First-principles data

C7Cl5N [Pc] by HSE06+D3 -> average Cl-site bond length (first coordination sphere) 1.681 angstrom
Sn2HfCl8 [C2/m] by rev-vdW-DF2 -> average Cl-site bond length (first coordination sphere) 2.542 angstrom